{"formula": "LaSi2", "sg": "No. 141", "case": "0.2 at.% excess La", "xc": "r2SCAN + dilute-defect thermodynamics", "remark": "this method missed its lab check on diffusion in compounds", "Q_eff (Si vacancy, ∥ c, 300 °C), formation plus migration [eV]": 0.66, "Q_eff ∥ c (300 °C, La antisite-vacancy pair, formation + migration) [eV]": 4.17}